First-principles data

tetragonal Ti₂WGe₂ (P4/mbm, no. 127), vanadium substituting for Ti, substitution level 1/12 by SG4 → electronic DOS in a window of about ±0.4 eV centered on the Fermi energy 0.504 states/eV per atom
CsCl-type RhIn, Al substituting for In (Al_In), substitution level 1/16 by SOGGA → electronic DOS in a window of about ±0.4 eV centered on the Fermi energy 0.510 states/eV per atom
CsCl-type ruthenium monosilicide (Pm-3m, no. 221), Pt substituting for Si (Pt_Si), substitution level 1/16 by r²SCAN → electronic DOS in a window of about ±0.4 eV centered on the Fermi energy 0.235 states/eV per atom
Bi3Se4 (R-3m) by rVV10 → electronic DOS in a window of about ±0.4 eV centered on the Fermi energy 0.420 states/eV per atom
MgY3Cu8 (Cm), neutral Cu vacancy (site 1 of 4), 36-atom cell by r2SCAN+D3(BJ)-ATM → electronic DOS in a window of about ±0.4 eV centered on the Fermi energy 0.581 states/eV per atom
HfPdSb (Pnma), Cd substituting for Sb, 1 in 8 by GGA-PBEsol → electronic DOS in a window of about ±0.4 eV centered on the Fermi energy 0.438 states/eV per atom
trigonal La₃CoGa₃Ge₂ (P31m, no. 157) by r²SCAN → electronic DOS in a window of about ±0.4 eV centered on the Fermi energy 0.409 states/eV per atom, spin polarization P close to the Fermi level 13.89 %, largest local magnetic moment (spin contribution) 0.866 Bohr magnetons
cubic Co₃GaC (Pm-3m, no. 221) by TM → electronic DOS in a window of about ±0.4 eV centered on the Fermi energy 0.773 states/eV per atom
tetragonal Ti₂W₂N₃ (I4/mmm, no. 139), P substituting for N (P_N) (next to 4 Ti and 2 W), substitution level 1/15 by GGA-PBEsol → electronic DOS in a window of about ±0.4 eV centered on the Fermi energy 0.381 states/eV per atom
monoclinic Zr₆Ru₅Pd (C2/m, no. 12) by HSE → electronic DOS in a window of about ±0.4 eV centered on the Fermi energy 0.434 states/eV per atom
orthorhombic Ca₅InSi₂ (Fmmm, no. 69), neutral Ca-on-In antisite (Ca_In), 32 atoms per supercell by HISS → electronic DOS in a window of about ±0.4 eV centered on the Fermi energy 0.350 states/eV per atom
Nb2C (P-3m1), Ru substituting for Nb, 1 in 18 by HSE → electronic DOS in a window of about ±0.4 eV centered on the Fermi energy 0.305 states/eV per atom
tetragonal ScRhPt₂ (P4/mmm, no. 123) by HSE → electronic DOS in a window of about ±0.4 eV centered on the Fermi energy 0.597 states/eV per atom
Sr3TiAl2O9 (P-3m1), neutral Sr vacancy (site 2 of 2), 45-atom cell by r²SCAN → electronic DOS in a window of about ±0.4 eV centered on the Fermi energy 0.664 states/eV per atom
L11 PdAg, neutral Pd vacancy (V_Pd), 32 atoms per supercell by GGA-PBEsol → electronic DOS in a window of about ±0.4 eV centered on the Fermi energy 0.501 states/eV per atom
tetragonal PtAu₂Zn (P4/mmm, no. 123) by r²SCAN → electronic DOS in a window of about ±0.4 eV centered on the Fermi energy 0.178 states/eV per atom
tetragonal Cs₂AgPbBr₅Cl (I4mm, no. 107) by GGA-PBEsol → electronic DOS in a window of about ±0.4 eV centered on the Fermi energy 0.173 states/eV per atom, maximum zone-centre vibrational frequency of the computational cell 209.5 cm-1, mixing energy relative to Cs₂AgPbCl₆ and Cs₂AgPbBr₆ in the I4/m structure 2.092 meV atom⁻¹
tetragonal Ta₄IrCo (P4/mcc, no. 124) by optB86b-vdW → electronic DOS in a window of about ±0.4 eV centered on the Fermi energy 0.885 states/eV per atom
monoclinic Zr₅C₄O (C2/m, no. 12), Si substituting for C (Si_C) (site 1 of 2), substitution level 1/12 by HSE12s → electronic DOS in a window of about ±0.4 eV centered on the Fermi energy 0.244 states/eV per atom
orthorhombic VW₅Mo₆ (Immm, no. 71), neutral Mo vacancy (Vac_Mo) (next to 1 V and 7 W), 24 atoms per supercell by HSEsol → electronic DOS in a window of about ±0.4 eV centered on the Fermi energy 0.404 states/eV per atom
tetragonal Ca₂Pd₄Ga₃Sn (P-4m2, no. 115), neutral Ga vacancy (V_Ga) (4-fold site), 30 atoms per supercell by HSE12s → electronic DOS in a window of about ±0.4 eV centered on the Fermi energy 0.403 states/eV per atom
trigonal K₃ScTa₂O₉ (P-3m1, no. 164) by HISS → electronic DOS in a window of about ±0.4 eV centered on the Fermi energy 0.450 states/eV per atom
orthorhombic CoRh₃Cu₄Al₈ (Imm2, no. 44) by TM → electronic DOS in a window of about ±0.4 eV centered on the Fermi energy 0.133 states/eV per atom
rock-salt InAs (Fm-3m), Br substituting for As, 1 in 16 by r²SCAN (remark: doubtful) → electronic DOS in a window of about ±0.4 eV centered on the Fermi energy 0.459 states/eV per atom
D03 Fe₃Ga (Fm-3m, no. 225), Co substituting for Fe (Co_Fe) (next to 8 Fe), substitution level 1/24 by BEEF-vdW → electronic DOS in a window of about ±0.4 eV centered on the Fermi energy 0.959 states/eV per atom, spin polarization P close to the Fermi level -48.62 %, total magnetic moment per cell 51.58 Bohr magnetons, largest local magnetic moment (spin contribution) 2.437 Bohr magnetons
orthorhombic Sc₄CSe₃ (Cmmm, no. 65), neutral interstitial Se (Seᵢ), 32 atoms per supercell by SOGGA → electronic DOS in a window of about ±0.4 eV centered on the Fermi energy 0.349 states/eV per atom
monoclinic LaCu₆In₆ (C2/m, no. 12), Au substituting for Cu (Au_Cu) (site 1 of 2), substitution level 1/12 by r²SCAN → electronic DOS in a window of about ±0.4 eV centered on the Fermi energy 0.256 states/eV per atom
YPd6Ga4 (P-6m2), Hg substituting for Ga (9-fold site), 1 in 12 by r2SCAN+SOC → electronic DOS in a window of about ±0.4 eV centered on the Fermi energy 0.386 states/eV per atom
orthorhombic Ag₃SiTe₄ (Pmn2₁, no. 31), neutral Te vacancy (V_Te) (site 2 of 3), 32 atoms per supercell by r²SCAN → electronic DOS in a window of about ±0.4 eV centered on the Fermi energy 0.433 states/eV per atom
cubic MgCo (Fd-3m, no. 227), neutral Co-on-Mg antisite (Co_Mg), 24 atoms per supercell by HSE (remark: doubtful: the cells may differ in a second way, such as a distortion that only some of them made, so their differences needn't come from the stated change) → electronic DOS in a window of about ±0.4 eV centered on the Fermi energy 0.272 states/eV per atom, spin polarization P close to the Fermi level 0.87 %
monoclinic Ba₃TaSn₂O₉ (P2/m, no. 10), neutral O vacancy (V_O) (site 4 of 4), 30 atoms per supercell by DFT-LDA → electronic DOS in a window of about ±0.4 eV centered on the Fermi energy 0.008 states/eV per atom
cubic MgZrPdAg (F-43m, no. 216), neutral Mg vacancy (V_Mg), 32 atoms per supercell by r2SCAN+D3(BJ) → electronic DOS in a window of about ±0.4 eV centered on the Fermi energy 0.655 states/eV per atom